Simulation summary

A neutral magnesium vacancy (VMg) (12-fold site) in Ba2Mg17 [R-3m] (calculated in a cell of 38 atoms) was studied in DFT (PBEsol), where its density of states within about 0.4 eV of the Fermi level equals 0.535 states/eV per atom.
Within HSEsol, germanium incorporated on the silicon sublattice (GeSi) in Fe2Al3Si [Fd-3m] (substitution level 1/4) is found to have a density of states within about 0.4 eV of the Fermi level of 0.307 states/eV per atom.
A neutral gold vacancy (VAu) (next to 6 Au, 2 Ca and 6 La) in CaLa5Au6 [C2/m] (calculated in a cell of 24 atoms) was studied in DFT (LDA), where its density of states within about 0.4 eV of the Fermi level equals 0.946 states/eV per atom.
A neutral zirconium-on-magnesium antisite (ZrMg) in MgZr3Ti2 [P4/mmm] (calculated in a cell of 24 atoms) was studied in hybrid DFT (HSE06), where its density of states within about 0.4 eV of the Fermi level equals 0.902 states/eV per atom.
Within r2SCAN+SOC, La3Pt2Cu2Ge4 [Immm] is found to have a density of states within about 0.4 eV of the Fermi level of 0.579 states/eV per atom.
A neutral native selenium interstitial (Se_i) in CuGeAsSe [R3m] (calculated in a cell of 28 atoms) was studied in DFT (LDA), where its density of states within about 0.4 eV of the Fermi level equals 0.311 states/eV per atom.
RhCo3Ni2 [Pm] was studied in DFT (r2SCAN), where its density of states within about 0.4 eV of the Fermi level equals 0.844 states/eV per atom, its spin polarisation near the Fermi level equals -63.75 % and its largest spin moment on one atom equals 2.037 μB.
A neutral carbon vacancy (VC) (site 2 of 2) in Zr5C4N [C2/m] (calculated in a cell of 30 atoms) was studied in HISS, where its density of states within about 0.4 eV of the Fermi level equals 0.171 states/eV per atom.
Within optB88-vdW, indium incorporated on the scandium sublattice (InSc) in BaSc2S3 [P-3m1] (substitution level 1/8) is found to have a density of states within about 0.4 eV of the Fermi level of 0.455 states/eV per atom.
A neutral bismuth-on-tellurium antisite (BiTe) (site 1 of 3) in Sn4BiTe5 [R-3m] (calculated in a cell of 30 atoms) was studied in DFT (r2SCAN), where its density of states within about 0.4 eV of the Fermi level equals 0.389 states/eV per atom.
Within DFT (r2SCAN), tin incorporated on the vanadium sublattice (Sn_V) in rutile VO2 (substitution level 1/8) is found to have a density of states within about 0.4 eV of the Fermi level of 0.374 states/eV per atom, a spin polarisation near the Fermi level of 99.80 %, a net spin moment of the cell of 7 μB and a largest spin moment on one atom of 1.186 μB.
Phosphorus incorporated on the carbon sublattice (PC) in Mn2ZnC [R-3m] (substitution level 1/7) was studied in DFT (r2SCAN), where its density of states within about 0.4 eV of the Fermi level equals 0.468 states/eV per atom, its spin polarisation near the Fermi level equals -29.32 % and its largest spin moment on one atom equals 2.677 μB.
Within hybrid DFT (HSE06), VPd [Pnma] is found to have a density of states within about 0.4 eV of the Fermi level of 0.843 states/eV per atom.
Within HSE03, a neutral Sc vacancy (next to 3 C) in Sc8C3N [R-3m] (24-atom cell) is found to have a density of states within about 0.4 eV of the Fermi level of 0.486 states/eV per atom.
Within DFT (r2SCAN), gallium incorporated on the germanium sublattice (GaGe) (next to 1 C) in Ge2Si3C5 [P1] (substitution level 1/8) is found to have a density of states within about 0.4 eV of the Fermi level of 0.081 states/eV per atom.
Within AM05, a neutral Ni-on-Ir antisite in CuNiIrS4 [Imma] (28-atom cell) is found to have a density of states within about 0.4 eV of the Fermi level of 0.529 states/eV per atom.